DFT results

Fe$_{5}$Co$_{4}$Ni in P4/m, no. 83 by EAM (force field) -> elastic constant C44 124.0 GPa, Poisson's ratio (Hill average) 0.340, longitudinal speed of sound in a polycrystal 5.569 km/s, transverse speed of sound in a polycrystal 2.741 km/s, elastic Debye temperature 407.1 K
Mn$_{2}$Te$_{3}$ in P6$_{3}$/mcm, no. 193 by MACE-MPA-0 (machine-learned potential) -> elastic constant C44 27.33 GPa, Poisson's ratio (Hill average) 0.238, longitudinal speed of sound in a polycrystal 3.212 km/s, transverse speed of sound in a polycrystal 1.883 km/s, elastic Debye temperature 213.3 K
Cs$_{3}$AgO in P6$_{3}$/mmc, no. 194 by HSE06 hybrid DFT -> elastic constant C44 1.19 GPa, Poisson's ratio (Hill average) 0.282, longitudinal speed of sound in a polycrystal 1.549 km/s, transverse speed of sound in a polycrystal 0.853 km/s, elastic Debye temperature 79.96 K
tetragonal BeAg2SiSe4 in I-4, no. 82 by PET-OMat-S (machine-learned potential) -> elastic constant C44 22.41 GPa, Poisson's ratio (Hill average) 0.341
ScTiO in P4/nmm, no. 129 by SevenNet-l3i5 (machine-learned potential) (remark: doubtful: it relaxed to a cell whose proportions differ from the given one's by over 8%) -> elastic constant C44 52.01 GPa, Poisson's ratio (Hill average) 0.378, longitudinal speed of sound in a polycrystal 6.610 km/s, transverse speed of sound in a polycrystal 2.928 km/s, elastic Debye temperature 413.3 K
Pt$_{7}$Zn$_{2}$ in P$\bar{3}$1m, no. 162 by PET-OMAD-S (machine-learned potential) -> elastic constant C44 48.46 GPa, highest zone-centre vibration of the computed cell 199.1 cm⁻¹, Poisson's ratio (Hill average) 0.364, longitudinal speed of sound in a polycrystal 4.119 km/s, transverse speed of sound in a polycrystal 1.905 km/s, elastic Debye temperature 261.3 K
SrMgAuAg in R3m, no. 160 by PET-OMAD-S (machine-learned potential) -> elastic constant C44 18.45 GPa, Poisson's ratio (Hill average) 0.269, longitudinal speed of sound in a polycrystal 3.174 km/s, transverse speed of sound in a polycrystal 1.785 km/s, elastic Debye temperature 203.4 K
Hf$_{6}$CN$_{2}$ in P$\bar{3}$1m, no. 162 by PET-OMAD-S (machine-learned potential) -> elastic constant C44 58.98 GPa, Poisson's ratio (Hill average) 0.275, longitudinal speed of sound in a polycrystal 4.453 km/s, transverse speed of sound in a polycrystal 2.480 km/s, elastic Debye temperature 330.1 K
La$_{3}$PtTe$_{2}$ in I4/mmm, no. 139 by PET-OMat-S (machine-learned potential) -> elastic constant C44 15.92 GPa, Poisson's ratio (Hill average) 0.328, longitudinal speed of sound in a polycrystal 3.385 km/s, transverse speed of sound in a polycrystal 1.714 km/s, elastic Debye temperature 179.6 K
MgYAu$_{2}$Zn$_{2}$ in P$\bar{3}$m1, no. 164 by PET-MAD-S 1.6 (machine-learned potential) -> elastic constant C44 27.88 GPa, Poisson's ratio (Hill average) 0.323, longitudinal speed of sound in a polycrystal 3.736 km/s, transverse speed of sound in a polycrystal 1.911 km/s, elastic Debye temperature 239.4 K
NaBC in P-6m2 by PET-OMAD-S (machine-learned potential) -> elastic constant C44 37.07 GPa, Poisson's ratio (Hill average) 0.297, longitudinal speed of sound in a polycrystal 10.83 km/s, transverse speed of sound in a polycrystal 5.816 km/s, elastic Debye temperature 913.8 K
TiRu5Si4 in P4/mmm by MACE-MPA-0 (machine-learned potential) -> elastic constant C44 92.35 GPa, Poisson's ratio (Hill average) 0.319, longitudinal speed of sound in a polycrystal 7.168 km/s, transverse speed of sound in a polycrystal 3.696 km/s, elastic Debye temperature 525.2 K
Fe2CrMn in Immm by PET-OMat-S (machine-learned potential) -> elastic constant C44 111.7 GPa, Poisson's ratio (Hill average) 0.291, longitudinal speed of sound in a polycrystal 5.567 km/s, transverse speed of sound in a polycrystal 3.021 km/s, elastic Debye temperature 447.6 K
KTlCl$_{4}$ in I4$_{1}$/a, no. 88 by DFT (PBEsol) -> elastic constant C44 4.84 GPa, Poisson's ratio (Hill average) 0.326, longitudinal speed of sound in a polycrystal 2.378 km/s, transverse speed of sound in a polycrystal 1.207 km/s, elastic Debye temperature 129.5 K
Sc$_{5}$Sb$_{3}$S in P6$_{3}$/mcm, no. 193 by MACE-MPA-0 (machine-learned potential) -> elastic constant C44 39.17 GPa, Poisson's ratio (Hill average) 0.285
Hg3ZnTe4 in I-42m by DFT (PBEsol) -> elastic constant C44 22.88 GPa, Poisson's ratio (Hill average) 0.337, longitudinal speed of sound in a polycrystal 2.955 km/s, transverse speed of sound in a polycrystal 1.465 km/s, elastic Debye temperature 153.1 K
Co$_{4}$Pd in R$\bar{3}$m, no. 166 by SevenNet-l3i5 (machine-learned potential) -> elastic constant C44 63.52 GPa, Poisson's ratio (Hill average) 0.333, longitudinal speed of sound in a polycrystal 5.569 km/s, transverse speed of sound in a polycrystal 2.784 km/s, elastic Debye temperature 405.8 K
Ni$_{2}$AgAl$_{3}$ in P4/mmm, no. 123 by MACE-MPA-0 (machine-learned potential) -> elastic constant C44 48.29 GPa, Poisson's ratio (Hill average) 0.329, longitudinal speed of sound in a polycrystal 5.492 km/s, transverse speed of sound in a polycrystal 2.772 km/s, elastic Debye temperature 389.1 K
LaRhCuZn in R3m, no. 160 by MACE-MPA-0 (machine-learned potential) -> elastic constant C44 17.87 GPa, Poisson's ratio (Hill average) 0.347, longitudinal speed of sound in a polycrystal 3.542 km/s, transverse speed of sound in a polycrystal 1.712 km/s, elastic Debye temperature 211.3 K
Ti3Ir2In3 in P-62m by PET-MAD-S 1.6 (machine-learned potential) -> elastic constant C44 69.25 GPa, Poisson's ratio (Hill average) 0.302, longitudinal speed of sound in a polycrystal 4.675 km/s, transverse speed of sound in a polycrystal 2.491 km/s, elastic Debye temperature 317.9 K
Al2PAs in I-42d by HSE06 hybrid DFT -> elastic constant C44 61.89 GPa, Poisson's ratio (Hill average) 0.259, Vickers hardness (empirical estimate) 7.253 GPa, longitudinal speed of sound in a polycrystal 6.939 km/s, transverse speed of sound in a polycrystal 3.955 km/s, elastic Debye temperature 469.8 K
La$_{6}$RhSn$_{2}$ in P$\bar{6}$2m, no. 189 by PET-OMat-S (machine-learned potential) (remark: doubtful: it relaxed to a cell whose proportions differ from the given one's by over 8%) -> elastic constant C44 17.75 GPa, Poisson's ratio (Hill average) 0.362, longitudinal speed of sound in a polycrystal 3.004 km/s, transverse speed of sound in a polycrystal 1.395 km/s, elastic Debye temperature 148.1 K
Au$_{2}$Ag$_{7}$ in P$\bar{3}$1m, no. 162 by EAM (force field) -> elastic constant C44 27.43 GPa, Poisson's ratio (Hill average) 0.367, longitudinal speed of sound in a polycrystal 3.494 km/s, transverse speed of sound in a polycrystal 1.602 km/s, elastic Debye temperature 209.5 K
ordered PtS$_{0.8}$Se$_{1.2}$ in P3m1, no. 156 by PET-MAD-S 1.6+D3(BJ) (machine-learned potential) -> elastic constant C44 23.36 GPa, Poisson's ratio (Hill average) 0.251
GaScO$_{3}$ in R3c, no. 161 by MACE-MPA-0 (machine-learned potential) -> elastic constant C44 70.51 GPa, Poisson's ratio (Hill average) 0.306, longitudinal speed of sound in a polycrystal 7.383 km/s, transverse speed of sound in a polycrystal 3.904 km/s, elastic Debye temperature 585.0 K
PdNi$_{5}$ in P$\bar{6}$2m, no. 189 by SevenNet-0 (machine-learned potential) -> elastic constant C44 60.92 GPa, Poisson's ratio (Hill average) 0.353, longitudinal speed of sound in a polycrystal 5.587 km/s, transverse speed of sound in a polycrystal 2.660 km/s, elastic Debye temperature 393.4 K
CaAg$_{2}$Zn$_{2}$ in I4/mmm, no. 139 by PET-MAD-S 1.6 (machine-learned potential) -> elastic constant C44 24.64 GPa, Poisson's ratio (Hill average) 0.395, longitudinal speed of sound in a polycrystal 3.415 km/s, transverse speed of sound in a polycrystal 1.423 km/s, elastic Debye temperature 176.6 K
TlGaSe2 in I4/mcm by r²SCAN+rVV10 -> elastic constant C44 13.39 GPa, Poisson's ratio (Hill average) 0.299, longitudinal speed of sound in a polycrystal 2.853 km/s, transverse speed of sound in a polycrystal 1.527 km/s, elastic Debye temperature 171.6 K
Ti2CoCu in P4mm by SevenNet-l3i5 (machine-learned potential) (remark: doubtful: it relaxed to a cell whose proportions differ from the given one's by over 8%) -> elastic constant C44 65.92 GPa, Poisson's ratio (Hill average) 0.371, longitudinal speed of sound in a polycrystal 6.456 km/s, transverse speed of sound in a polycrystal 2.922 km/s, elastic Debye temperature 408.4 K
Bi2AsTe in R-3m by PET-OMat-S (machine-learned potential) -> elastic constant C44 27.40 GPa, Poisson's ratio (Hill average) 0.394, longitudinal speed of sound in a polycrystal 2.891 km/s, transverse speed of sound in a polycrystal 1.210 km/s, elastic Debye temperature 130.6 K
FeCu$_{4}$Pd$_{4}$ in I4/mmm, no. 139 by EAM (force field) -> elastic constant C44 65.73 GPa, highest zone-centre vibration of the computed cell 224.0 cm⁻¹, Poisson's ratio (Hill average) 0.374, longitudinal speed of sound in a polycrystal 4.447 km/s, transverse speed of sound in a polycrystal 1.992 km/s, elastic Debye temperature 282.3 K
Ti3Co2Al3 in P-62m by EAM (force field) (remark: doubtful: it relaxed to a cell whose proportions differ from the given one's by over 8%) -> elastic constant C44 39.61 GPa, Poisson's ratio (Hill average) 0.349, longitudinal speed of sound in a polycrystal 5.300 km/s, transverse speed of sound in a polycrystal 2.552 km/s, elastic Debye temperature 336.9 K